Calculated properties

crystal  symmetry  case  theory  remark  result
the aqueous cleavage of the Si-N bond of Si(NHSiH3)2(OH)-NHSiH3 (a cluster model of silicon nitride) by water (helped by H2SO4)  -  3 further explicit waters, etchant at 1 mol/L, its parts already together, associative path  r2SCAN-D4/SMD//B3LYP-D4  this method missed its lab check  G_rel of the 3rd intermediate (adduct, T = 25 °C, zero at isolated reactants) -5.0 kJ/mol; Gibbs free energy of the fourth transition state (Si-N bond cleavage) relative to the separated reactants at 25 °C 4.8 kJ/mol; relative Gibbs energy of the post-reaction complex (25 °C, separated reactants as zero) -45.5 kJ/mol
methylated amorphous SiO2 with 2.8 Si-CH3/nm² and 1.4 OH/nm² (model of SiOCH)  -  inhibitor layer of butyl(dimethylamino)dimethylsilane (bound by SiMe2(nBu)(NMe2) + H* → SiC6H15* + C2H7N), simulation cell cross-section 1.45 nm²  rev-vdW-DF2//r2SCAN+rVV10  r2SCAN+rVV10 missed its lab check on layers' densities and losses; another form might fill its gaps; one patch of a glass that a learned potential made; the slab may have a lower form  saturation uptake per unit area, until sites run out or further molecules gain over 0.5 eV less than the first 0.7 molecules per nm²
Pt(111) with a terrace F density of 0.9 per nm²  -  etch step *PtF5 + *F → PtF6(g) (the Pt is an adatom, and takes F from the terrace), 1.07 nm^2 surface supercell  r2SCAN+rVV10  its electronic state is in doubt; other bonds change too  zero-point-energy contribution to the activation barrier -0.02 eV
clean Ru(0001)  -  surface Ru atom (bonded to 9 Ru, and to Si and I of the adsorbate; 0.1 Å above the adsorbate-free surface's top heavy atom) beside reacted SiI4 (split into Si (on Ru) and 4 × I (on Ru)), coverage 0.99 × 10¹⁴ cm⁻²  r2SCAN+rVV10  other products may be lower  minimum bond distance r_min(Ru–Ru) 2.63 angstrom; longest Ru–Ru bond 2.78 angstrom; d(Ru–Si_ads) 2.58 angstrom; d(Ru–I_ads) 2.73 angstrom
the reaction Cu(hfac)(vtms)(g) + 3 AlH3(N(CH3)3)(g) → CuAl2(s) + AlH2(hfac)(g) + vtms(g) + 3 N(CH3)3(g) + 7/2 H2(g)  -  hfac: hexafluoroacetylacetonate, vtms: vinyltrimethylsilane, SiC5H12  r2SCAN+rVV10//rev-vdW-DF2  this method missed its lab check, putting depositions too far uphill  reaction energy without zero-point or thermal corrections -1.35 eV; Δ_rG at 200 °C, p_i = 1 bar for every gas -4.36 eV; Δ_rG at 300 °C, p_i = 1 bar for every gas -4.94 eV; Δ_rG at 400 °C, p_i = 1 bar for every gas -5.53 eV
Ti(NH3)F4(ad) → Ti(NH2)(HF)F3(ad) on TiN(100) (N/Ti-terminated)  -  -  harmonic transition-state theory on rev-vdW-DF2  this method missed its lab check on barriers  base-10 logarithm of the forward reaction rate constant in s⁻¹ at 200 °C -2.6; base-10 logarithm of the forward reaction rate constant in s⁻¹ at 300 °C 0.0; base-10 logarithm of the forward reaction rate constant in s⁻¹ at 400 °C 1.9; log10 k_b(300 °C) in s⁻¹, backward reaction 11.8
gas-phase dissociation BCl2(NEt2)⁻ → BCl(NEt2) + Cl⁻  -  -  ωB97M-V//ωB97X-D3(BJ)  not checked against measurements; the ion is at best metastable; a dipole-bound anion wouldn't show in this basis  energy change on dissociation at 0 K 0.93 eV
Al substituting for Ni at the metastable form of the coincidence interface of NiAl(110) with N-terminated wurtzite AlN(000-1)  -  most stable site, one antisite atom per 0.93 nm², matched at 8:11 surface cells, rotated by 12.4°, AlN strained by 3.7% and -2.7%  DFT (r2SCAN)  an idealized interface, with no sites tried inside the AlN; the clean interface may be only metastable  smallest Al-N interatomic spacing involving the antisite atom 1.92 angstrom; smallest Al-Ni interatomic spacing involving the antisite atom 2.38 angstrom; Bader charge of the Al antisite 1.86 e; Voronoi-partitioned volume per atom for the Al antisite atom 14.7 Å3
AlN  -  C replacing Al, lowest-energy structure taken separately for each charge  DFT (r2SCAN)  not checked against measurements  lowest eigenvalue of the elastic dipole tensor in charge state 0 (positive for lattice expansion) -13.6 eV; P_2 (q = 0), elastic dipole tensor eigenvalue with P_1 ≤ P_2 ≤ P_3 (positive for expansion) -12.9 eV; P_1 in the 0 charge state (elastic dipole principal values ordered P_1 ≥ P_2 ≥ P_3, positive for dilatation of the crystal) 2.9 eV
Si  -  interstitial H, charge 0, spin 1/2, about D3d symmetry, nucleus: Si with 4 Si at 2.34 to 2.36 Å, 3.55 Å from the atom with the most spin, mean of 6 alike  PBEsol on HSE06 geometries  this charge is never the stable one; probably depends on the cell's size; rough, as it's sensitive to the k-mesh; the isotropic part lacks core polarization  isotropic hyperfine constant a(²⁹Si) -7.54 MHz; ²⁹Si anisotropic HFCC A_aniso (A∥ = A_iso + 2A_aniso) 0.28 MHz
(Ca, Si)-codoped w-AlN with Ca on 8.33% and Si on 8.33% of cation sites  -  (0001) film, ε_xx = ε_yy = 0%, single SQS cell (Al40Ca4Si4N48)  DFT (r2SCAN)  not checked against measurements  longitudinal sound velocity v_33^D 10.48 km/s
gas-phase dissociative ionization e⁻ + TiF4(NCMe) → TiF4⁺ + MeCN + 2 e⁻  -  NCMe: acetonitrile  PBE0-D3(BJ)//ωB97X-D3(BJ)  not checked against measurements  0 K thermochemical threshold energy 14.81 eV
4H-SiC  P63mc  B on C's site next to N on C's site, in its lowest form at each charge  hybrid DFT (HSE06)  not checked against measurements  defect relaxation volume for q = 0 2.1 Å3; strain derivative of the formation energy in charge state 0 under tensile biaxial strain in the (001) plane -63 meV/%; strain derivative of the defect formation energy for uniaxial stress along [100] (tensile strain positive), charge state 0, minimum over defect orientations -27 meV/%; strain derivative of the defect formation energy for uniaxial stress along [100] (tensile strain positive), charge state 0, maximum over defect orientations -22 meV/%
aluminum-substituted HfO2 in the polar oIII phase (Pca2_1, 12.5 cat.% dopant aggregated on neighboring cation sites, compensated by V_O on 3.12% of the O sublattice)  -  Hf28Al4O62 supercell, cell shape and volume relaxed to zero stress  r2SCAN+rVV10  -  crystal density 9.690 g/cc; effective phonon frequency of the polar modes 314 cm^-1
Au  Fm-3m  coherent twin boundary with (111) as the twin plane, 3% compressive strain normal to the plane, including the work done against the constant normal stress  PBEsol on r2SCAN geometries  not checked against measurements  fault energy per unit area 27.6 mJ/m²
gas-phase reaction BMe2(NiPr2) → BHMe2 + iPrN=CMe2  -  -  CCSD(T)//PBE0-D3(BJ)  not checked against measurements  one-step enthalpic barrier at 298 K 207.5 kJ/mol
MgO  Fm-3m  Ni on Mg's site, neutral, 2 unpaired electrons, 1e20 defects/cm³  PBEsol (partly with r2SCAN force constants) + T-matrix and Boltzmann transport  the same calculation in r2SCAN missed its lab check; leaves out scattering by the defect's spin or reorientation  relative reduction in κ_ph (300 K) 16 %; extra thermal resistivity at T = 300 K 3.4 m K/kW
freestanding (001)-oriented monoclinic Hf0.5Zr0.5O2 (P21/c) thin film with a thickness of 6 cation layers  -  Hf and Zr occupying alternate planes, relaxed in-plane cell vectors, as-cleaved areas used, adsorbate-free  HSE06 on r2SCAN+rVV10 geometries  not checked against measurements; the film left that phase as it relaxed, and what it became depends on the search  surface excess energy per unit area relative to the parent crystal, averaged over both sides 1.050 J/m2; E_rel (reference: bulk monoclinic P21/c) 290.6 meV per cation; magnitude of the vacuum-level offset between the two faces 0.00 eV
the gas-phase ligand exchange TiCpCl3 + Al(CH3)3 → Ti(CH3)CpCl2 + Al(CH3)2Cl  -  -  transition-state theory with Eckart tunneling on PBE0-D3(BJ)//ωB97X-D3(BJ)  not checked against measurements; overstated, as the saddle lies below the reactants  log₁₀ of the rate coefficient in cm³ molecule⁻¹ s⁻¹ at 100 °C in the high-pressure limit -17.5; log₁₀ of the rate coefficient in cm³ molecule⁻¹ s⁻¹ at 200 °C in the high-pressure limit -17.4; log₁₀ of the rate coefficient in cm³ molecule⁻¹ s⁻¹ at 300 °C in the high-pressure limit -17.2; log₁₀ of the rate coefficient in cm³ molecule⁻¹ s⁻¹ at 400 °C in the high-pressure limit -17.1
GaP  F-43m  N_P at the (111) intrinsic stacking fault, charge state 0, relative to its bulk site  PBEsol on rescaled r2SCAN geometries (VASP)  not checked against measurements  relative energy of the site in a hexagonally stacked layer 0.4 Å from the fault centre towards the anion-terminated face 0.026 eV; site energy at 2.8 Å from the fault center toward the cation face (hexagonal stacking) 0.016 eV; site energy at 5.9 Å from the fault center toward the cation face (cubic stacking) 0.008 eV
ferroelectric LiTaO3  R3c  W on Ta's site  hybrid DFT (HSE06)  a less sure level  zero-phonon line for hole capture in charge state 0 4.22 eV; d_FC (hole capture, initial charge state 0) 1.03 eV; ⟨ħω⟩ (h⁺ capture, initial q = 0) 91 meV; lower limit on the Huang–Rhys factor for hole capture by a center of charge 0 11.4; classical barrier ΔE_b for non-radiative hole capture in the 0 charge state 2.48 eV; PL band maximum ħω_max for radiative capture of a VBM hole in charge state 0 3.20 eV
SiH4* → SiH3* + H* on Co-precovered Co/Si-terminated CoSi(100) (20.5 Co/nm²)  -  cell cross-section 1.17 nm^2  RPBE//rev-vdW-DF2  an adsorbed state may be short-lived; the barrier may be too low, as DFT didn't follow the whole path  reverse activation barrier from the separately adsorbed products 0.92 eV
monoclinic HfO2  P21/c  interstitial Ru, charge +3, spin 1/2, about Ci symmetry, nucleus: O with 4 Hf at 2.15 to 2.71 Å and 1 Ru at 2.18 Å, 2.18 Å from the atom with the most spin, mean of 2 alike  r2SCAN on HSE06 geometries  in a test radical the isotropic part was over 25% off the all-electron value  a_iso(¹⁷O) -0.78 MHz; ¹⁷O anisotropic hfi parameter (A∥ − a)/2 -1.89 MHz
second intermediate in the aqueous cleavage of the Hf-O bond of Hf(OH)3-OSi(OH)3 (a cluster model of a silicate of Hf) by HF  -  3 further explicit waters, etchant at 1 mol/L, a path on which the metal first binds the new group; at this point: with the bond whole and a new group other than water on the metal  ωB97M-V/SMD//B3LYP-D4  -  Wiberg bond index of the Hf–O bond to the leaving group 0.27; net atomic charge of the hafnium centre from intrinsic atomic orbitals 1.78 e; IAO charge on the leaving O -0.86 e; Hf-F WBO (newly formed bond) 0.63